Computed values

Compound  Space group  Case  Method  Remark  Result
full-Heusler AlCo2Mn  -  +1.6% biaxial (001) strain at constant perpendicular cell length  MACE-MPA-0 (machine-learned potential)  -  lowest optical phonon frequency at Γ (imaginary shown as negative) 208.0 cm-1
BaCd2O5Sr2  C2/m, No. 12  -  HSE  -  lowest optical phonon frequency at Γ (imaginary shown as negative) -70.77 cm-1
Ga6InN4Sb3  Cm, No. 8  -  MACE-MPA-0 (machine-learned potential)  -  lowest optical phonon frequency at Γ (imaginary shown as negative) 38.53 cm-1
Al3P4Sb  P3m1, No. 156  -  r²SCAN  -  lowest optical phonon frequency at Γ (imaginary shown as negative) -36.07 cm-1
NiPtAg2O4  P2/m  -  PET-OMat-S (machine-learned potential)  -  lowest optical phonon frequency at Γ (imaginary shown as negative) 24.87 cm-1
B4V3  Immm, No. 71  at the lattice parameters of Mo3B4  SevenNet-l3i5 (machine-learned potential)  -  lowest optical phonon frequency at Γ (imaginary shown as negative) 144.3 cm-1
NbRh  P4/mmm, No. 123  -  CHGNet 0.3.0 (machine-learned potential)  -  lowest optical phonon frequency at Γ (imaginary shown as negative) 51.57 cm-1
La4NiPt3Si4  C2, No. 5  P = 1 GPa  GGA-PBEsol  -  lowest optical phonon frequency at Γ (imaginary shown as negative) 61.51 cm-1
spinel ZnGa2O4  Fd-3m  -  HSE  -  lowest optical phonon frequency at Γ (imaginary shown as negative) 135.4 cm-1
Mg3IrAu2  P4/mmm  -  PET-OMAD-S (machine-learned potential)  -  lowest optical phonon frequency at Γ (imaginary shown as negative) 61.10 cm-1
Ga3AlAs4  P3m1  -  PET-OMAD-S (machine-learned potential)  -  lowest optical phonon frequency at Γ (imaginary shown as negative) 44.73 cm-1
Co2PtTi  P4/mmm, No. 123  -  r²SCAN  doubtful  lowest optical phonon frequency at Γ (imaginary shown as negative) 141.4 cm-1
GaNbZn2  P4/mmm, No. 123  -0.75% uniaxial deformation along [100]  PET-OMat-S (machine-learned potential)  -  lowest optical phonon frequency at Γ (imaginary shown as negative) 138.8 cm-1
Nb2Ru  P-3m1, No. 164  P = 2 GPa  PET-OMAD-S (machine-learned potential)  -  lowest optical phonon frequency at Γ (imaginary shown as negative) 157.3 cm-1
Al2Be2NP5Si2  P1, No. 1  -3.6% uniaxial deformation along [100]  r²SCAN  -  lowest optical phonon frequency at Γ (imaginary shown as negative) 130.2 cm-1
CaMnO6Si2  R-3, No. 148  -  SevenNet-l3i5 (machine-learned potential)  -  lowest optical phonon frequency at Γ (imaginary shown as negative) 125.4 cm-1
NiSi (nickel monosilicide)  Pmmn, No. 59  strained +3.38% in shear between [001] and [010]  HSE  -  lowest optical phonon frequency at Γ (imaginary shown as negative) 188.1 cm-1
MoS3TaTe  P3m1, No. 156  +2% biaxial (0001) strain at constant perpendicular cell length  rVV10  -  lowest optical phonon frequency at Γ (imaginary shown as negative) 20.29 cm-1
Li2MgSiSe3S  P1  -  r²SCAN  -  lowest optical phonon frequency at Γ (imaginary shown as negative) 77.31 cm-1; mean high-frequency relative permittivity 4.332; directionally averaged long-wavelength refractive index 2.082
AsBi3Ga3In  R3m, No. 160  -  GGA-PBEsol  -  lowest optical phonon frequency at Γ (imaginary shown as negative) 21.40 cm-1
MoPd3  R-3m, No. 166  -  GGA-PBEsol  -  lowest optical phonon frequency at Γ (imaginary shown as negative) 74.48 cm-1
AlAu  P-6m2, No. 187  -  N12  -  lowest optical phonon frequency at Γ (imaginary shown as negative) 211.1 cm-1
Zr2C (dizirconium carbide)  P-3m1, No. 164  -  HSE  -  lowest optical phonon frequency at Γ (imaginary shown as negative) 180.9 cm-1
O5SeTi6  P-62m, No. 189  ε_biax = +2% in the (10-10) plane  N12  -  lowest optical phonon frequency at Γ (imaginary shown as negative) 169.1 cm-1
KRhTe2  R-3m, No. 166  -  GGA-PBEsol  -  lowest optical phonon frequency at Γ (imaginary shown as negative) 86.00 cm-1
Ag3Pd  Pm-3m, No. 221  at the lattice parameters of Ag3Cu  r²SCAN  -  lowest optical phonon frequency at Γ (imaginary shown as negative) 128.8 cm-1
full-Heusler Pd2SnY  -  -  HSE  -  lowest optical phonon frequency at Γ (imaginary shown as negative) 55.88 cm-1
ClCsO6Pd  P312, No. 149  -  HSE  -  lowest optical phonon frequency at Γ (imaginary shown as negative) 50.64 cm-1
AlGaO8Sb2  P2, No. 3  ε_biax = +0.5% in the (001) plane  GGA-PBEsol  -  lowest optical phonon frequency at Γ (imaginary shown as negative) 166.4 cm-1; mean high-frequency relative permittivity 4.475; directionally averaged long-wavelength refractive index 2.115
Sn2STeSe2  Cm  -  rVV10  -  lowest optical phonon frequency at Γ (imaginary shown as negative) 38.02 cm-1
MoP2 (molybdenum diphosphide)  C2/m, No. 12  P = 3 GPa  GGA-PBEsol  -  lowest optical phonon frequency at Γ (imaginary shown as negative) 187.8 cm-1
Na3Ag3Sb2  R-3m  +2% uniaxial strain along [0001], other dimensions held  r²SCAN  -  lowest optical phonon frequency at Γ (imaginary shown as negative) 41.94 cm-1